Computed values

| crystal | case | theory | remark | binding energy of occupied level 6 (counted from the highest, with levels of like energy grouped) [eV] | binding energy of occupied level 7 (counted from the highest, with levels of like energy grouped) [eV] |
|---|---|---|---|---|---|
| gaseous GeI4 | name: germanium tetraiodide | G0W0@ωB97X-D3(BJ)//ωB97X-D3(BJ) | not checked against measurements | 21.4 | 22.8 |